DFT results

When the •Si≡C3 defect near the SiO2/4H-SiC(11-20) interface (0.8 Å into the 4H-SiC from interface 2, total charge +1, reaction: Si-H → bare Si + H in a nearby bond) is calculated with r2SCAN (remark: one path at one site in one model; only H's modes are counted, with one too many at the saddle; the same calculation in HSE06 missed its lab check), the ZPE correction to the forward barrier (H) is 0.019 eV, the zero-point vibrational energy (ZPVE) correction to the forward barrier height, deuterium case is 0.014 eV, the ΔE_ZPE,rev (H) is 0.001 eV, the ZPVE correction to the reverse reaction barrier with D is 0.001 eV, the zero-point energy contribution to ΔE of reaction, with hydrogen is 0.018 eV and the ZPE correction to the reaction energy (D) is 0.013 eV.
When a regular Si-Si bond near the interface of nitrided SiO2 on Si(001) (1.2 Å into the Si from interface 1, total charge 0, reaction: Si-Si + H2S → Si-SH + H-Si) is calculated with r2SCAN (remark: one path at one site in one model; only H's modes are counted; not checked against measurements), the ZPE correction to the forward barrier (H) is -0.088 eV, the zero-point vibrational energy (ZPVE) correction to the forward barrier height, deuterium case is -0.062 eV, the ΔE_ZPE,rev (H) is -0.060 eV, the ZPVE correction to the reverse reaction barrier with D is -0.043 eV, the zero-point energy contribution to ΔE of reaction, with hydrogen is -0.027 eV and the ZPE correction to the reaction energy (D) is -0.019 eV.
We ran r2SCAN on host-network oxygen near the interface of a-In3GaZn2O8 covered by a-HfO2 (6.4 Å into the amorphous In3GaZn2O8 from interface 1, total charge +1, reaction: O-H → H on another O, sought towards the channel's middle) (remark: one path at one site in one model; may include a change elsewhere in the stack; only H's modes are counted; not checked against measurements) and found that its ZPE correction to the forward barrier (H) is -0.141 eV, its zero-point vibrational energy (ZPVE) correction to the forward barrier height, deuterium case is -0.100 eV, its ΔE_ZPE,rev (H) is -0.124 eV, its ZPVE correction to the reverse reaction barrier with D is -0.088 eV, its zero-point energy contribution to ΔE of reaction, with hydrogen is -0.016 eV and its ZPE correction to the reaction energy (D) is -0.012 eV.
When a regular O atom near the interface of amorphous HfO2 on amorphous InGaZn4O7 (3.7 Å into the amorphous HfO2 from interface 1, total charge +1, reaction: O-H → H on another O, sought towards the channel's middle) is calculated with r2SCAN (remark: one path at one site in one model; only H's modes are counted; not checked against measurements), the ZPE correction to the forward barrier (H) is -0.139 eV, the zero-point vibrational energy (ZPVE) correction to the forward barrier height, deuterium case is -0.098 eV, the ΔE_ZPE,rev (H) is -0.137 eV, the ZPVE correction to the reverse reaction barrier with D is -0.097 eV, the zero-point energy contribution to ΔE of reaction, with hydrogen is -0.002 eV and the ZPE correction to the reaction energy (D) is -0.001 eV.
We ran r2SCAN on normal In-O bond near the interface of a-SiO2 on a-InGaZnO4 (1.8 Å into the amorphous InGaZnO4 from interface 1, total charge 0, reaction: In-O + H2 → In-H + H-O) (remark: one path at one site in one model; only H's modes are counted; not checked against measurements) and found that its ZPE correction to the forward barrier (H) is -0.041 eV, its zero-point vibrational energy (ZPVE) correction to the forward barrier height, deuterium case is -0.029 eV, its ΔE_ZPE,rev (H) is -0.085 eV, its ZPVE correction to the reverse reaction barrier with D is -0.060 eV, its zero-point energy contribution to ΔE of reaction, with hydrogen is 0.044 eV and its ZPE correction to the reaction energy (D) is 0.031 eV.
We ran r2SCAN on a silicon dangling bond back-bonded to one oxygen and two germanium atoms near the interface of HfO2/SiO2 on Si0.75Ge0.25(001) biaxially strained to match silicon (0.4 Å into the Si0.75Ge0.25 from interface 4, the lower (001) face of Si0.75Ge0.25 against SiO2, total charge 0, reaction: among the atoms of Si• + H2S, a step that breaks Hf-S and forms Si-S and Hf-H) (remark: one path at one site in one model; a more direct path may be much lower; only H's modes are counted, with one too many at the saddle; not checked against measurements) and found that its ZPE correction to the forward barrier (H) is -0.063 eV, its zero-point vibrational energy (ZPVE) correction to the forward barrier height, deuterium case is -0.045 eV, its ΔE_ZPE,rev (H) is 0.052 eV, its ZPVE correction to the reverse reaction barrier with D is 0.037 eV, its zero-point energy contribution to ΔE of reaction, with hydrogen is -0.115 eV and its ZPE correction to the reaction energy (D) is -0.082 eV.
We ran r2SCAN on an O vacancy near the interface of amorphous Al2O3 on amorphous InGaZnO4 (2.0 Å into the amorphous Al2O3 from interface 2, total charge +2, reaction: H in the O vacancy + H on a nearby anion → the vacancy + H2) (remark: one path at one site in one model; may include a change elsewhere in the stack; an end point may not be fully relaxed; the reactants have a lower arrangement; only H's modes are counted, with one too many at the saddle; not checked against measurements) and found that its ZPE correction to the forward barrier (H) is -0.071 eV, its zero-point vibrational energy (ZPVE) correction to the forward barrier height, deuterium case is -0.050 eV, its ΔE_ZPE,rev (H) is 0.049 eV, its ZPVE correction to the reverse reaction barrier with D is 0.035 eV, its zero-point energy contribution to ΔE of reaction, with hydrogen is -0.120 eV and its ZPE correction to the reaction energy (D) is -0.085 eV.
We ran r2SCAN on O vacancy in the vicinity of the a-In3GaZn2O8/a-Al2O3 interface (1.3 Å into the amorphous In3GaZn2O8 from interface 1, total charge +1, reaction: H in the O vacancy → the vacancy + H on a nearby anion) (remark: one path at one site in one model; only H's modes are counted; not checked against measurements) and found that its ZPE correction to the forward barrier (H) is -0.054 eV, its zero-point vibrational energy (ZPVE) correction to the forward barrier height, deuterium case is -0.038 eV, its ΔE_ZPE,rev (H) is -0.146 eV, its ZPVE correction to the reverse reaction barrier with D is -0.103 eV, its zero-point energy contribution to ΔE of reaction, with hydrogen is 0.092 eV and its ZPE correction to the reaction energy (D) is 0.065 eV.
We ran r2SCAN on an O vacancy near the interface of amorphous HfO2 on amorphous InGa3Zn2O8 (2.0 Å into the amorphous HfO2 from interface 1, total charge +2, reaction: H in the O vacancy + H on a nearby anion → the vacancy + H2) (remark: one path at one site in one model; only H's modes are counted; not checked against measurements) and found that its ZPE correction to the forward barrier (H) is -0.131 eV, its zero-point vibrational energy (ZPVE) correction to the forward barrier height, deuterium case is -0.093 eV, its ΔE_ZPE,rev (H) is -0.103 eV, its ZPVE correction to the reverse reaction barrier with D is -0.073 eV, its zero-point energy contribution to ΔE of reaction, with hydrogen is -0.028 eV and its ZPE correction to the reaction energy (D) is -0.020 eV.
When silicon dangling bond with two N neighbors and one O neighbor, near the interface between Si(001) and Si4O5N2 (1.9 Å into the amorphous Si4O5N2 from interface 1, total charge 0, reaction: Si-H + HF → Si-F + H2) is calculated with r2SCAN (remark: one path at one site in one model; only H's modes are counted; not checked against measurements), the ZPE correction to the forward barrier (H) is -0.119 eV, the zero-point vibrational energy (ZPVE) correction to the forward barrier height, deuterium case is -0.084 eV, the ΔE_ZPE,rev (H) is 0.100 eV, the ZPVE correction to the reverse reaction barrier with D is 0.071 eV, the zero-point energy contribution to ΔE of reaction, with hydrogen is -0.219 eV and the ZPE correction to the reaction energy (D) is -0.155 eV.
When a regular Si-N bond near the interface of Si3N4 on the polar faces of GaN (1.1 Å into the amorphous Si3N4 from interface 2, the N face, (000-1), of GaN against Si3N4, total charge 0, reaction: Si-N + HF → Si-F + H-N) is calculated with r2SCAN (remark: one path at one site in one model; the bonds that change differ from those named; may include a change elsewhere in the stack; only H's modes are counted, with one too many at the saddle; not checked against measurements), the ZPE correction to the forward barrier (H) is 0.030 eV, the zero-point vibrational energy (ZPVE) correction to the forward barrier height, deuterium case is 0.021 eV, the ΔE_ZPE,rev (H) is -0.016 eV, the ZPVE correction to the reverse reaction barrier with D is -0.011 eV, the zero-point energy contribution to ΔE of reaction, with hydrogen is 0.045 eV and the ZPE correction to the reaction energy (D) is 0.032 eV.
When a Si dangling bond (backed by two Si and one O) near the interface of HfO2/SiO2 on Si(001) (0.6 Å into the Si from interface 1, the upper (001) face of Si against SiO2, total charge 0, reaction: Si-H + HCl → Si-Cl + H2) is calculated with r2SCAN (remark: one path at one site in one model; the products have a lower arrangement; only H's modes are counted, with one too many at the saddle; not checked against measurements), the ZPE correction to the forward barrier (H) is 0.028 eV, the zero-point vibrational energy (ZPVE) correction to the forward barrier height, deuterium case is 0.020 eV, the ΔE_ZPE,rev (H) is 0.069 eV, the ZPVE correction to the reverse reaction barrier with D is 0.049 eV, the zero-point energy contribution to ΔE of reaction, with hydrogen is -0.041 eV and the ZPE correction to the reaction energy (D) is -0.029 eV.